First-principles data

Within DD-RSH-CAM, the Nb_Al defect in alpha-AlF3 [R-3c] is found to have a nearest-neighbour Nb–F distance, charge state +2 of 1.86 Å, a Nb displacement from the ideal lattice site, charge state +2 of 0.00 Å, a nearest-neighbour Nb–F distance, charge state +1 of 1.92 Å, a Nb displacement from the ideal lattice site, charge state +1 of 0.00 Å, a nearest-neighbour Nb–F distance, charge state 0 of 2.01 Å and a Nb displacement from the ideal lattice site, charge state 0 of 0.00 Å.